nickel monoaluminide in Pm-3m, vacancy-mediated migration of iron, on the Al sublattice, in a pair with one Al vacancy
functional: PBEsol on r2SCAN geometries
remark: not checked against measurements
vacancy–solute binding energy, positive for attraction: 0.01 eV

titanium trialuminide in I4/mmm, vacancy-mediated migration of nickel, on the Al sublattice, in a pair with one Al vacancy
functional: PBEsol on r2SCAN geometries
remark: not checked against measurements; the host rearranges differently round the pair and the lone vacancy
vacancy–solute binding energy, positive for attraction: 0.34 eV